Fr2KDyCl6 [Fm-3m]; r2SCAN+rVV10; ΔH_f: -2.53 eV/atom
triclinic C13H12Br2N2Zn [P-1]; r2SCAN+rVV10; ΔH_f: -0.12 eV/atom
tetragonal intermetallic Ba2PdAg [P4/mmm]; r2SCAN meta-GGA; ΔH_f: -0.39 eV/atom
Ti4Rh2In5 [P2/m]; r2SCAN meta-GGA; ΔH_f: -0.45 eV/atom
orthorhombic intermetallic MgPtAl2 [Cmcm]; r2SCAN meta-GGA; ΔH_f: -0.77 eV/atom
C3H5N5O2 [C2/c]; r2SCAN+rVV10; ΔH_f: -0.27 eV/atom
orthorhombic intermetallic CaCu2Au10 [Fmmm]; r2SCAN meta-GGA; ΔH_f: -0.21 eV/atom
Y2GaSnGe [Pmmn]; r2SCAN meta-GGA; ΔH_f: -0.74 eV/atom
monoclinic thallium iron chloride (TlFe2Cl6) [C2]; r2SCAN+U+rVV10; ΔH_f: -1.05 eV/atom
orthorhombic intermetallic LaPd4Al [Cmmm]; r2SCAN meta-GGA; ΔH_f: -0.88 eV/atom
K3Pm2SmO6 [C2/m]; r2SCAN meta-GGA; ΔH_f: -2.89 eV/atom
cubic Mg3GeN [Pm-3m]; r2SCAN meta-GGA; ΔH_f: -0.52 eV/atom